Computed values

At the PBE0-D3(BJ) level, the gas-phase reaction AlMeCl2(CO) → AlMeCl2 + CO shows an Al-C bond distance to the departing ligand in the reactant complex of 2.211 Å, a summed Wiberg-Mayer bond order to the departing ligand of 0.44, an inverse compliance constant of the breaking bond of 50 N/m, a q_Bader(leaving ligand) in the reactant of -0.03 e and an electronic dissociation energy to unrelaxed fragments of 58 kJ mol⁻¹.
According to r2SCAN+rVV10, bismuth ad-atom on a single freestanding sheet of 2H-phase WSe2 (remark: not checked against measurements) has a binding energy of the free neutral atom to the sheet (positive if bound) of 0.29 eV.
According to LAK + Landauer transport, interstitial O at the asymmetric 31° grain boundary (-5 -3 4)/(-3 2 1) in θ-CuAl2 (site ranked 80 of 88 from the most stable by a learned potential, 0.91 solute atoms per nm²) (remark: the same calculation in r2SCAN missed its lab check on pure metals' clean boundaries) has a RA_doped − RA_clean of 0.072 fΩ m², an areal resistance of 1.11 fΩ m², an average electron reflection coefficient, incident from the (-5 -3 4) grain of 51.4 %, an average electron reflection coefficient, incident from the (-3 2 1) grain of 49.9 % and an area-normalized Landauer conductance of 0.4583 ×10¹⁵ S/m².
According to DFT-LDA, anatase TiO2 with 2 In for Ti and 2 interstitial H in 8 formula units (lowest arrangement found, stress-free, space group P1, the ideal anatase cell's axes a ≤ b) (remark: the same calculation in PBEsol on the r2SCAN+rVV10 structure missed its lab check) has a clamped-ion permittivity ε∞,a of 5.69, a b-axis optical permittivity of 5.98 and an ε∞ along c of 5.30.
At the rev-vdW-DF2 level, CH3C(O)CHCHCHCH* + O* -> CH2C(O)CHCHCHCH* + OH* on Rh (111) (remark: the barrier may be too low, as DFT didn't follow the whole path) shows a breaking C-H bond distance at the TS of 1.59 Å, a H-O bond length in the transition state (forming bond) of 1.10 Å, an imaginary frequency of the transition state (magnitude, rigid slab) of 319 cm^-1, a net charge on the adsorbate at the saddle point (Bader partitioning) of -1.20 e and a ΔZPE‡ (forward) of -0.13 eV.
At the ωB97M-V//ωB97X-D3(BJ) level, the electron-impact fragmentation of NH2 gas into the cation NH⁺ and the atomic anion H⁻ (remark: not checked against measurements; a ground state's spin is unsure) shows a 0 K thermochemical threshold energy of 16.64 eV.
At the LAK on r2SCAN geometries level, Ge-doped InP (F-43m, 6.25% of In sites substituted, 1.2×10²¹ cm⁻³) (periodically arranged neutral impurities, cell dimensions from r2SCAN+rVV10 for the undoped crystal, no spin-orbit interaction) (remark: not checked against measurements; its carriers are neither clearly free nor bound; the conduction band edge is ill-defined) shows a lowest majority-spin CBM sublevel shift (doped minus undoped) of -0.443 eV, a spectral weight carried by the lowest component of the split majority-spin conduction band edge of 71 %, an energy shift upon doping of the second-lowest majority-spin level of the split conduction band minimum of 0.630 eV and a spectral weight of the second-lowest level into which the conduction band edge splits (majority spin) of 27 %.
According to GGA-PBEsol, Y3Ag3Ga8 (space group Immm, No. 71) (r2SCAN-relaxed structure, a < b < c) has a mean Fermi velocity vF of 5.81 ×10⁵ m/s.